DFT results

Task: estimate the DFT-r2SCAN result for neutral gold on the cadmium site in AuCdCsSe<sub>2</sub> [C2/m, no. 12] (30 atoms per supercell, pure elements as reference).
Answer: defect formation energy 2.3 eV